Calculated properties

When the LaCu2GaGe (104) surface [P4/nmm] is calculated with DFT (r2SCAN), the surface energy is 1.3 J/m².

When Ca2GaPS5 [Pnma] (no spin) is calculated with r²SCAN+rVV10, the volume is 22 Å³ per atom.

We ran DFT (r2SCAN) on the chalcopyrite CdSnAs2 (211) surface [I-42d] and found that its surface energy is 0.6 J/m².

Experiment gives MnSe (Fm-3m) a formation enthalpy of -178 kJ/mol. We ran DFT (r2SCAN) on NiAs-type MnSe [P6_3/mmc] and found that its formation energy is -0.9 eV per atom.